Q: What does DFT-PBEsol give for ZrBa2GeO6 (space group Amm2, #38) (remark: without LO-TO splitting)?
A: The top optical phonon is 714 cm⁻¹.

Task: estimate the DFT (LDA) result for yttrium orthoscandate (space group P2/m, #10) (biaxial ε∥ = -0.5%, (001) plane).
Answer: mean electron mass 1.04 electron masses

Q: What does PBE+D3(BJ) give for GaInSSe (space group P-6m2, #187)?
A: The lowest optical phonon at the zone centre (negative if imaginary) is 20.11 cm⁻¹.

Task: estimate the DFT-PBEsol result for Al5Ni3 (space group P4/mmm, #123) (biaxial ε∥ = -1%, (001) plane) (remark: doubtful: the k-mesh, or the interpolation on it, may be too coarse).
Answer: density of states within about 0.2 eV of the Fermi level 0.281 states/eV per atom

Task: estimate the DFT-PBEsol result for Cd2AsCl (space group R3m).
Answer: energy of formation -0.34 eV per atom

Task: estimate the PET-OMat-S (machine-learned potential) result for ZnCd3Te2Se2 (space group Pm, #6) (biaxial ε∥ = -0.75%, (001) plane).
Answer: energy relative to the unstrained cell 0.736 meV/atom and mean in-plane stress, positive in tension -0.512 GPa

Q: What does SevenNet-l3i5 (machine-learned potential) give for AgZn2GaS4 (space group Pmn21)?
A: The shear modulus (Hill average) is 22.90 GPa, the Young's modulus (Hill average) is 61.36 GPa, the Poisson's ratio (Hill average) is 0.340, the longitudinal speed of sound in a polycrystal is 4.694 km/s, the transverse speed of sound in a polycrystal is 2.314 km/s and the elastic Debye temperature is 279.5 K.

Q: What does DFT-PBEsol give for AlRuLa2O6 (space group P4/mmm, #123) (under an applied pressure of 6 GPa)?
A: The volume is 11.1 Å³ per atom.